First-principles data

We ran PBEsol on HSE06 geometries on a molybdenum dopant on a titanium site in rutile TiO₂ (P4₂/mnm, tetragonal) (charge +1, spin 1/2, about Cs symmetry, nucleus: Mo with 6 O at 1.79 to 2.09 Å, part of the defect and with the most spin) (remark: not checked against measurements; its structure isn't quite that of the measured centre) and found that its ⁹⁵Mo quadrupolar coupling constant CQ is -3.32 MHz.